At the LAK level, fcc ScH2 (r2SCAN lattice parameters and atomic positions) shows a ballistic conductance per area (across the (001) plane) of 0.544 ×10¹⁵ S/m², a ballistic conductance per area (across the (110) plane) of 0.587 ×10¹⁵ S/m² and a ballistic conductance per area (across the (111) plane) of 0.621 ×10¹⁵ S/m².
At the rev-vdW-DF2 on r2SCAN+rVV10 geometries level, one H2 molecule in fluorosilicate glass (SiOF) with 7% F (modelled as Si36F8O68) (remark: not checked against measurements; the glass is a bond-switching model) shows a barrier to permeation (highest point of the easiest path through the glass, relative to the free gas, median over 5 cells) of 0.22 eV and a barrier to diffusion (highest point of the easiest path through the glass, relative to the lowest site, median over 5 cells) of 0.36 eV.
According to transition-state theory on r2SCAN+rVV10, the reaction OH* + pyrrole → NC4H4* + H2O on OH-terminated amorphous SiO2 (4.1 OH nm⁻²) (lateral cell area 1.45 nm², under 10 Pa of gas) (remark: this method missed its lab check on sticking probabilities; an approximate top, which may be no true saddle; one patch of a glass that a learned potential made; the adsorbed and transition states count from slightly different forms of the surface; the slab has a lower form) has a Arrhenius activation energy of the reaction from the adsorbed state (250 °C) of 1.59 eV, a log10 of the prefactor of the reaction from the adsorbed state in s⁻¹ (250 °C) of 11.6 and a log10 of the rate constant of the reaction from the adsorbed state in s⁻¹ (250 °C) of -3.7.
At the transition-state theory on HSE06-D3(BJ)//r2SCAN+rVV10 level, the reaction MoO2Cl2 → MoO2Cl* + Cl* on hydroxylated wurtzite ZnO(0001), with 5.6 bridging OH per nm² (1.08 nm² cell, gas at 10 Pa) (remark: r2SCAN+rVV10 missed its lab check on sticking probabilities; a higher saddle may lie on the way; a lower path may exist; includes a rearrangement of the surface; other bonds change too; the polar slab has an unscreened field) shows a Arrhenius activation energy of the reaction from the adsorbed state (250 °C) of 0.21 eV, a log10 of the rate constant of the reaction from the adsorbed state in s⁻¹ (250 °C) of 10.6 and a log10 of the forward rate per site in s⁻¹, ignoring the reverse reaction (250 °C) of 4.2.
According to PBEsol, an isolated Rh adatom on Rh(111) with in-surface Mn at a concentration of 1/4 ML (remark: not checked against measurements; the added element's arrangement is assumed) has a hopping diffusion barrier in the easiest direction of 0.236 eV.
According to HSE06, a regular Si-N bond near the interface of nitrided SiO2 on Si(001) (1.5 Å into the amorphous SiO2 from interface 1, total charge 0, reaction: Si-N + H2O → Si-OH + H-N) (remark: one path at one site in one model; not checked against measurements) has a forward barrier of 1.24 eV, a reverse barrier of 1.01 eV and a reaction energy (final less initial state) of 0.23 eV.
According to r²SCAN, the O atom (of those within 4 Å) whose 1s level changes most at an O vacancy (charge 0) in a-InGaZnO4 (low density, 5.24 g/cc) (remark: such values missed their lab check; a learned potential made the glass; some sites aren't minima in HSE06; some sites include a lasting rearrangement of the glass) has a size of the quadrupole coupling C_Q of ¹⁷O (mean over the 5 sites where it's bonded to 1 In and 2 Ga) of 4.92 MHz and a size of the quadrupole coupling C_Q of ¹⁷O (mean over the 7 sites where it's bonded to 1 In, 1 Ga and 1 Zn) of 4.44 MHz.
According to r²SCAN, blue gold (In2Au) (remark: not checked against measurements) has a ballistic conductance per area (across the (001) plane) of 0.666 ×10¹⁵ S/m², a ballistic conductance per area (across the (110) plane) of 0.667 ×10¹⁵ S/m², a ballistic conductance per area (across the (111) plane) of 0.691 ×10¹⁵ S/m² and a ballistic conductance per area (mean over all planes) of 0.675 ×10¹⁵ S/m².
According to ωB97M-V//r2SCAN+rVV10, CF4 on clean monoclinic ZrO2(-111) (0.75 intact molecules per nm²) (remark: not checked against measurements) has an adsorption energy (negative if bound) of -0.41 eV.
According to transition-state theory on r2SCAN+rVV10, the reaction N-H* + MoO2Cl2 → N-MoO2Cl* + HCl at a full inhibitor layer of acetic acid (bound by AcOH + NH2* → C2H3O2* + NH3; 4.3 per nm²), less one molecule per cell, on amorphous Si3N4 with surface densities of 4.3 NH2 and 4.3 NH per nm² (lateral cell area 1.16 nm², under 10 Pa of gas) (remark: not checked against measurements; its edge-sharing tetrahedra may be unusually reactive; one patch of a glass that a learned potential made; the slab has a lower form; with estimated vibrations) has a Arrhenius activation energy of the reaction from the adsorbed state (400 °C) of 1.16 eV, a log10 of the prefactor of the reaction from the adsorbed state in s⁻¹ (400 °C) of 13.2, a log10 of the rate constant of the reaction from the adsorbed state in s⁻¹ (400 °C) of 4.5, a log10 of the reverse rate constant in s⁻¹ (400 °C) of 10.3, a Arrhenius activation energy of desorption of the gaseous product (400 °C) of 0.40 eV and a log10 of the prefactor of desorption of the gaseous product in s⁻¹ (400 °C) of 15.4.
According to PBEsol, B19 IrW (space group #51) (remark: not checked against measurements) has a squared Drude plasma energy (along a) of 46.1 eV², a squared Drude plasma energy (along b) of 48.6 eV² and a squared Drude plasma energy (along c) of 39.0 eV².
At the r²SCAN level, an In atom (bonded to 6 O; to 5 O without the defect; 4.00 Å from the defect) at an O vacancy holding one H (charge -1; as H on metal; the missing O was bonded to 3 In; nearest metals In at 2.1 Å, In at 2.2 Å, In at 2.3 Å, In at 2.6 Å and In at 3.6 Å) in amorphous In-Ga-Zn-O (In:Ga:Zn = 10:1:1) (remark: such values missed their lab check, which had only other elements; a learned potential made the glass; it may ionize in a larger cell; metals trap two of the electrons, and in HSE06 such forms are almost never as stable as charge +1) shows a quadrupole coupling C_Q of ¹¹⁵In of 236 MHz and a field-gradient asymmetry η of 0.88.